Simulation summary

Task: estimate the hybrid DFT (HSE06) result for the (10-10) surface of Pt5Ni in P-62m (4.1 Å film) (remark: doubtful).
Answer: work function 4.96 eV

Task: estimate the hybrid DFT (HSE06) result for RhNiAl$_2$(110) in Fm$\bar{3}$m (film thickness 12.4 Å).
Answer: work function 4.92 eV

Task: estimate the hybrid DFT (HSE06) result for ordered CoNiGe$_{0.5}$Si$_{1.5}$(110) in Fmm2 (film thickness 6.6 Å) (remark: doubtful).
Answer: work function 4.75 eV

Task: estimate the vdW-DF3-opt1 result for a 2D sheet of MoSeTe in P6$_3$mc (4-layer-thick film) (remark: doubtful).
Answer: work function 5.66 eV

Task: estimate the DFT (PBEsol) result for Y$_8$InSe$_4$(101) in I4/m (film thickness 7.5 Å).
Answer: work function 3.00 eV

Task: estimate the HISS result for the (100) surface of Ti2Bi in I4/mmm (8.1 Å film) (remark: doubtful: the cells may differ in a second way, such as a distortion that only some of them made, so their differences needn't come from the stated change).
Answer: work function 4.07 eV

Q: What does DFT (r2SCAN) give for RuPt$_8$(110) in I4/mmm (film thickness 11.7 Å)?
A: The work function is 5.65 eV.

Q: What does hybrid DFT (HSE06) give for In$_2$AlF$_6$(010) in C2/m (film thickness 10.8 Å) (remark: doubtful)?
A: The work function is 5.64 eV.

Task: estimate the HSEsol result for Co$_2$PtNi$_3$(010) in Amm2 (film thickness 6.4 Å) (remark: doubtful: the run may have ended in a false, metastable or unconverged electronic or spin state).
Answer: work function 4.48 eV

Task: estimate the hybrid DFT (HSE06) result for the (100) surface of YbNi2P2 in I4/mmm (5.8 Å film).
Answer: work function 3.91 eV

Task: estimate the DFT (PBEsol) result for Mo$_3$CoNi$_2$Si$_3$(100) in Imm2 (film thickness 7.4 Å).
Answer: work function 4.88 eV

Task: estimate the hybrid DFT (HSE06) result for Sr$_2$InSn(110) in Fm$\bar{3}$m (film thickness 11.3 Å).
Answer: work function 3.04 eV